formula & space group & case & method & remark & surface energy γ [J m⁻²] & lab value \\
\hline
indium tungsten nitride (In₁₈WN₂₀) & P2₁/m & (100) surface & DFT (r2SCAN) & - & 1.2 & - \\
ordered OsSb₀.₅P₃.₅(011̄) surface & P1 & - & r²SCAN+rVV10 & may be polar & 1.1 & - \\
strontium lutetium oxide (Sr₃Lu₄O₉) & R3 & (101̄7) surface & DFT (r2SCAN) & - & 1.2 & - \\
lithium calcium aluminum silicide (LiCa₂AlSi₂) & Pmc2₁ & (010) surface & DFT (r2SCAN) & - & 0.8 & - \\
ScSiTe₃(0001) surface & R3̄ & - & r²SCAN+rVV10 & - & 0.1 & - \\
intermetallic Nb₂Ni₅Cu(001) surface & Pm & NM calculation & DFT (r2SCAN) & - & 2.3 & - \\
M′-neodymium orthotantalate(111̄) surface & - & - & DFT (r2SCAN) & - & 0.9 & - \\
intermetallic ErPt₃Ga₂(101̄2) surface & P6₃/mmc & - & DFT (r2SCAN) & - & 1.5 & - \\
ordered PtAs₀.₅P₁.₅(101̄1) surface & R3̄ & - & r²SCAN+rVV10 & - & 1.7 & - \\
indium gallium sulfide (In₂Ga₄S₉) & P4̄n2 & (110) surface & r²SCAN+rVV10 & may be polar & 0.5 & - \\
BaCaGa4O8 & Imm2 & (011) surface & DFT (r2SCAN) & - & 1.2 & - \\
intermetallic Cu₂NiIn(010) surface & Cmcm & NM calculation & DFT (r2SCAN) & - & 1.3 & - \\
intermetallic LaCo₂Al₉(101̄0) surface & P6/mmm & - & DFT (r2SCAN) & perhaps lowered by a distortion & 0.9 & - \\
Ni₇RhAs₇Se₈S(011̄) surface & P1 & NM calculation & DFT (r2SCAN) & - & 0.5 & - \\
CaTiF5 & C2/c & (10-2) surface & r²SCAN+U+rVV10 & - & 0.7 & - \\
aluminum(III) oxide(001) surface & C2/c & - & DFT (r2SCAN) & may be polar & 1.8 & Al2O3 (phase not stated): mean surface energy 0.905 J/m² (polycrystal) \\
strontium lanthanum aluminum oxide (SrLa₂Al₃O₉) & P4/mmm & (110) surface & DFT (r2SCAN) & - & 1.4 & - \\
ZrZn5 & F-43m & (311) surface & DFT (r2SCAN) & - & 0.8 & - \\
zirconium tritelluride(401̄) surface & C2/m & - & r²SCAN+D4 & perhaps lowered by a distortion & 0.2 & - \\
cesium titanium sulfide (Cs₃TiS₃) & Cmce & (100) surface & DFT (r2SCAN) & - & 0.2 & - \\
oxovanadium(IV) sulfate(001) surface & Cc & - & r²SCAN+U+rVV10 & may be polar & 0.8 & - \\
elemental sodium(111) surface & P4₂/mnm & - & DFT (r2SCAN) & - & 0.2 & Na (bcc, Im-3m): mean surface energy 0.273 J/m² (polycrystal, ultrasonic measurement) \\
silver chromium fluoride (AgCr₂F₇) & Pnma & (010) surface & DFT (r2SCAN) & - & 0.5 & - \\
molybdenum nickel boride (MoNiB) & Pnma & (112) surface, NM calculation & DFT (r2SCAN) & - & 3.0 & - \\
yttrium bismuth oxide (Y₂BiO₂) & Amm2 & (001) surface & DFT (r2SCAN) & - & 1.1 & - \\
cesium lanthanum iridium silicide (CsLaIr₄Si₄) & P4/mmm & (001) surface & DFT (r2SCAN) & - & 0.3 & - \\
ordered Sn₀.₇₅Ge₀.₂₅Te(101̄1) surface & R3m & alternative termination & r²SCAN+rVV10 & - & 0.4 & - \\
Tl2WO4 & P-3m1 & (0001) surface & r²SCAN+rVV10 & - & 0.2 & - \\
zinc palladium oxide (Zn₁₀PdO₁₂) & C2/m & (201̄) surface & DFT (r2SCAN) & - & 1.1 & - \\
Cu₂CdGeO₄(010) surface & P2/c & - & DFT (r2SCAN) & - & 0.8 & - \\
LaMn2Ni3 & Cmmm & (131) surface & DFT (r2SCAN) & - & 1.5 & - \\
calcium nickel silicide (CaNiSi₂) & Cmcm & (100) surface, NM calculation & DFT (r2SCAN) & - & 1.2 & - \\